amorphous oxide with a metal composition of In:Ga:Zn = 2:1:2, hydroxyl's O at interstitial H (charge +1) / LAK with a full core hole on r2SCAN geometries (remark: such values missed their lab check; a learned potential made the glass; some sites aren't minima in HSE06; some sites include a lasting rearrangement of the glass) / onset of the O K-edge absorption (where the cross-section reaches 0.25 Mb, with 1 eV broadening, calibrated to ZnO's measured peak, mean over 28 sites) 533.45 eV / onset of the O K-edge absorption (where the cross-section reaches 0.25 Mb, with 1 eV broadening, calibrated to ZnO's measured peak, lowest of 28 sites) 532.50 eV / onset of the O K-edge absorption (where the cross-section reaches 0.25 Mb, with 1 eV broadening, calibrated to ZnO's measured peak, highest of 28 sites) 534.50 eV / scatter (1σ) of the onset of the O K-edge absorption (over 28 sites) 0.48 eV / onset of the O K-edge absorption (where the cross-section reaches 0.25 Mb, with 1 eV broadening, calibrated to ZnO's measured peak, mean over the 4 sites where it's bonded to 2 In) 532.85 eV / onset of the O K-edge absorption (where the cross-section reaches 0.25 Mb, with 1 eV broadening, calibrated to ZnO's measured peak, mean over the 3 sites where it's bonded to 2 In and 1 Ga) 533.32 eV
dissociation of adsorbed CF3C(O)2CC(CF3)O into adsorbed CF3C(O)CC(CF3)O and O on Rh(100) / r2SCAN+rVV10//rev-vdW-DF2 (remark: the same calculation in rev-vdW-DF2 missed its lab check) / activation barrier from the adsorbed reactant 0.27 eV
hydroxylated α-cristobalite SiO2(101) with 4.9 single silanols per nm², reaction O-Zr(NMe2)3* + O3 → O-Zr(NMe2)2(NMeCH2-OOOH)* (oxidant's insertion; following O-H* + Zr(NMe2)4 → O-Zr(NMe2)3* + HNMe2; the grafted Zr is bonded to one O and one OH of the surface), surface cell area 1.63 nm² / r2SCAN+rVV10 (remark: other bonds change too; the starting surface has a lower form) / zero-point correction to the transition-state energy (relative to the separated reactants) -0.10 eV / zero-point correction to the reaction energy (from the separated reactants to the product) 0.14 eV
initially bare Si(100), with buckled dimers (p(2×2)), after adsorbing 10.2 S per nm², removal of one surface atom as Si(g), 1.18 nm² cell / r2SCAN+rVV10 (remark: not checked against measurements; a rebuilt layer, which a real surface needn't reach; an upper bound) / removal energy (at the easiest site found, with any ligands taken from the surface) 6.14 eV
reaction NiCp(NO)* → Ni(Cp)* + NO* on Ni-terminated δ-Ni2Si(100) (axes b < a < c) precovered with 2.9 N(CH3)2 per nm², 1.05 nm² surface supercell / harmonic transition-state theory on r2SCAN+rVV10//rev-vdW-DF2 (remark: the same calculation in rev-vdW-DF2 missed its lab check on clean surfaces' barriers; the barrier may be too high, as the path starts above the reactants' lowest state; the layer rearranges into a higher form than its reference, and a lower one may exist; may be too fast, as any rise to the separated fragments isn't counted) / log10 of the reaction probability per collision from the gas (300 °C, if the layer doesn't block it) 0.0
pristine copper (100) substrate, B atom (bonded to 3 Cl, and to 2 Cu of the surface) of intact adsorbed BCl3, surface concentration Γ = 0.99 nm⁻² / RPBE ΔSCF on r2SCAN+rVV10 geometries (remark: not checked against measurements) / core-level B 1s binding-energy shift (relative to B bonded to 3 Cl in gaseous BCl3, after adding the adsorbate-free surface's work function) -4.04 eV
interstitial H near the interface of HfO2 on GaN(0001), 2.5 Å into the GaN from interface 1, the Ga face, (0001), of GaN against HfO2, bonded to 1 N at charge +1, bonded to 3 Ga at charge -1 / HISS (remark: one site in one model; the same calculation in HSE06 missed its lab check) / effective correlation energy U (charge 0) -1.99 eV
MgZnSe2 (P-4m2), Mo on Mg's site, an ordered alloy / r2SCAN+rVV10 with HSE06 band edges (remark: such peaks were too low in GaN) / emission peak if radiative (electron capture at charge +2) 1.32 eV
monoclinic hafnium oxide (P21/c), vanadium on the Hf site, charge -1, spin 1, about C1 symmetry, nucleus: V with 7 O at 2.02 to 2.30 Å, part of the defect and with the most spin / DD-PBE0 on HSE06 geometries (remark: not checked against measurements) / quadrupole coupling eQVzz/h of ⁵¹V -4.87 MHz
wurtzite GaN (P63mc), Fe on Ga's site next to Sc on Ga's site, charge +1, spin 2, about C1 symmetry, nucleus: Ga with 4 N at 1.93 to 1.99 Å, 3.19 Å from the atom with the most spin / DFT-HSE06 / quadrupole coupling eQVzz/h of ⁶⁹Ga 16.1 MHz / field-gradient asymmetry η 0.10 / net spin on the atom (in its Voronoi cell) 0.013 electrons / net s spin on the atom (in its PAW sphere) 0.004 electrons / net p spin on the atom (in its PAW sphere) 0.010 electrons
In2O3 (Ia-3) doped with manganese to 9.5×10²⁰ cm⁻³ (3.12% of the indium sites), periodically repeated neutral dopants, site with 6 O neighbors and point symmetry 2, r2SCAN lattice constants of the pristine host, no SOC / HSE06 on r2SCAN geometries (remark: not checked against measurements; another form is close in energy, and other methods may prefer it) / mean energy of the majority-spin Mn d level in the conduction band (above the valence band edge) 3.74 eV / bottom of the majority-spin Mn d level in the conduction band (above the valence band edge) 3.72 eV / top of the majority-spin Mn d level in the conduction band (above the valence band edge) 3.77 eV / filling of the majority-spin Mn d level in the conduction band 0.0 % / share on Mn of the majority-spin Mn d level in the conduction band 56 %
zero-bias MIM junction of FE HfO2(111) (Pca2_1) with Ru(0001) on both sides, 6 cation planes thick, hcp Ru strained to fit the film, abrupt single-domain model, polarization counted from cubic fluorite, with 1/2 N added for each outermost cation at its top interface, polarized away from the top interface / LDA on r2SCAN+rVV10 geometries (remark: not checked against measurements; includes any change in the interface's reconstruction) / energy change from the stoichiometric interface (relative to N2 at 0 K, uncorrected) -0.85 eV per N added
(111)-oriented aluminum with 7.3 × 10¹⁴ chlorine atoms/cm² added to its bare surface, recoil ejection of AlCl2 from the surface, COM kick to AlCl2 along the outward normal, E_recoil = 6.847 eV, 2 Al-Cl bonds to slab, group's Al at depth 2.07 Å from topmost atom, A_cell = 0.83 nm², T = 0 K, one run / r2SCAN molecular dynamics (remark: the fragment may still share charge with the slab where its flight was stopped) / gain in potential energy (at 14.95 fs) 0.62 eV / gain in potential energy (at 29.46 fs) 1.54 eV / gain in potential energy (at 48.85 fs) 2.45 eV / gain in potential energy (at 71.98 fs) 2.93 eV / gain in potential energy (at 113.08 fs) 2.12 eV
intergranular diffusion of nitrogen along the Σ3(111)[1-10] symmetrical tilt boundary of bcc molybdenum / DFT-r2SCAN (remark: this method missed its lab check) / energy of the substitutional N above the most stable state of N there 1.20 eV / energy of the interstitial N above the most stable state of N there 0.00 eV
Si0.5Ge0.5(100), with OH on each dimer's Si and H on its Ge, on alternate sides of the row, etch step (*GeH)(*Si)2Si(OH) + H2O(g) → (*GeH)(*Si)Si(OH)2 + *SiH (H2O breaking the Si-Si back bond), at a site where one Si atom starts bonded to O at 1.66, Si at 2.35, Si at 2.37, Ge at 2.47 Å, 1.22 nm² cell / rev-vdW-DF2//r2SCAN+rVV10 (remark: not checked against measurements; one random arrangement of the alloy) / adsorption energy before reaction (negative if bound) -0.61 eV / reaction energy (from the separated reactants to the product) -0.51 eV / reaction energy (from the separated reactants to the product, at the best site found) -0.55 eV
Ge–Si bond cleavage in Ge(SiH3)3-SiH3 (SiGe cluster model) by HF2⁻ and NH4⁺ in aqueous solution, with 3 extra waters treated explicitly, 1 mol L⁻¹ preassembled etchant, direct pathway involving no adduct / ωB97M-V/SMD//B3LYP-D4 (remark: this method missed its lab check) / electronic energy of the reactant complex relative to the separated reactants -24.9 kJ/mol / electronic energy of the transition state relative to the separated reactants (Ge-F forms, Si-F forms, Ge-Si breaks and H transfer) 134.1 kJ/mol / electronic energy of the product complex relative to the separated reactants -17.0 kJ/mol